Computed values

When an O dangling bond (backed by one Si) (charge -1; 5.5 Å into the amorphous SiO2 from the interface; nearest its centre are O at 0.0 Å, Si at 1.5 Å and O at 2.7 Å) in a stack of SiO2 on Si(001) under 1.5% biaxial tension is calculated with PBEsol on HSE06 geometries (remark: atoms' shifts narrowly missed their lab check; one small model of the interface), the initial-state Si 2p binding-energy shift caused by the defect (one atom 3.6 Å from the defect's centre) is -0.92 eV, the initial-state O 1s binding-energy shift caused by the defect (one atom 3.8 Å from the defect's centre) is -0.80 eV, the initial-state Si 2p binding-energy shift caused by the defect (one atom 3.9 Å from the defect's centre) is -0.83 eV, the initial-state O 1s binding-energy shift caused by the defect (one atom 3.9 Å from the defect's centre) is -0.81 eV and the initial-state O 1s binding-energy shift caused by the defect (one atom 4.1 Å from the defect's centre) is -0.74 eV.